Simulation summary

NaTl₂LuF₆ in Fm3̄m; a fit to the RPA's screening (on r2SCAN's bands); inverse screening length 1.29 Å⁻¹
alpha-MgSO₄; a fit to the RPA's screening (on r2SCAN's bands); inverse screening length 1.48 Å⁻¹
Na4CdAs2 in R-3m; a fit to the RPA's screening (on r2SCAN's bands); inverse screening length 1.01 Å⁻¹
BiCdS₂Cl in Pnma; a fit to the RPA's screening (on r2SCAN's bands); inverse screening length 1.26 Å⁻¹
α-SnS in Pnma; a fit to the RPA's screening (on r2SCAN's bands); inverse screening length 1.21 Å⁻¹
AsSeI in P3m1; a fit to the RPA's screening (on r2SCAN's bands); inverse screening length 1.19 Å⁻¹
K₂Ge₂O₅ in R3; a fit to the RPA's screening (on r2SCAN's bands); inverse screening length 1.36 Å⁻¹
LiLuS₂ in R3̄m; a fit to the RPA's screening (on r2SCAN's bands); inverse screening length 1.30 Å⁻¹
ordered Cd₀.₅Zn₀.₅S in I4̄2d; a fit to the RPA's screening (on r2SCAN's bands); inverse screening length 1.25 Å⁻¹
TlCaBr3 in Cmcm; a fit to the RPA's screening (on r2SCAN's bands); inverse screening length 1.19 Å⁻¹
LiGaS₂ in I4̄2d; a fit to the RPA's screening (on r2SCAN's bands); inverse screening length 1.22 Å⁻¹
PbMg(CO3)2 in R-3; a fit to the RPA's screening (on r2SCAN's bands); inverse screening length 1.39 Å⁻¹